{"formula": "trigonal ordered Mg0.25Hg0.125Zn0.625S", "sg": "P3m1, No. 156", "xc": "DFT (PBEsol)", "calculated smallest direct gap [eV]": 1.109}
{"formula": "orthorhombic Au3Al", "sg": "Immm, No. 71", "xc": "HISS", "volume [Å³/atom]": 17}
{"formula": "PbSnSeS", "sg": "Pmm2", "xc": "BEEF-vdW", "lowest optical phonon at the zone centre (negative if imaginary) [cm⁻¹]": -103.8}
{"formula": "ferroelectric LiNbO3", "sg": "R3c", "case": "+2% biaxial strain in the (0001) plane", "xc": "DFT (PBEsol)", "lowest optical phonon at the zone centre (negative if imaginary) [cm⁻¹]": 137.1, "mean electronic relative permittivity": 5.414, "long-wavelength refractive index (mean over directions)": 2.327, "birefringence (extraordinary less ordinary index)": -0.071, "expt.": "unstrained LiNbO3 (R3c): electronic permittivity = 4.5 (single crystal, at 1060 nm, square of refractive index at 1.06 um), refractive index = 2.2 (at 1060 nm, 298 K), size of the birefringence = 0.0919 (single crystal, at 600 nm)"}
{"formula": "monoclinic ordered Bi2S2.5Te0.5", "sg": "C2/m, No. 12", "xc": "hybrid DFT (HSE06)", "energy of formation [eV/atom]": -0.2}
{"formula": "ScAlPAs", "sg": "R3m", "xc": "DFT-LDA", "volume [Å³/atom]": 23}
{"formula": "rhombohedral Ta2B", "sg": "R3m, No. 160", "xc": "MACE-MPA-0 (machine-learned potential)", "remark": "doubtful: it relaxed to a cell whose proportions differ from the given one's by over 8%", "elastic constant C11 [GPa]": 185.0, "elastic constant C12 [GPa]": 383.5, "elastic constant C13 [GPa]": 170.6, "elastic constant C33 [GPa]": 308.1, "elastic constant C44 [GPa]": -110.0}
{"formula": "trigonal InAl2N3", "sg": "P3m1, No. 156", "case": "biaxially strained by +1.5% in the (10-10) plane", "xc": "AK13", "mean electronic relative permittivity": 4.947, "long-wavelength refractive index (mean over directions)": 2.224}